Si0.5Ge0.5(100)-(2×1):H surface (initially one H per dimer atom) with HCl added at a coverage of 0.8 nm⁻², recoil ejection of GeH2 from the surface, kick along the outward normal to the group GeH2 as a whole, which has 1 Ge-Si and 1 Ge-Ge bonds to the surface and whose Ge lies 1.76 Å below the highest atom, 1.22 nm² cell at 0 K
functional: r²SCAN
length of its Ge-Si bond to the surface (before the kick): 2.39 Å
length of its Ge-Ge bond to the surface (before the kick): 2.43 Å
mean Ge-H bond length within the group (before the kick): 1.54 Å
total Bader charge of the group (before the kick): -0.08 e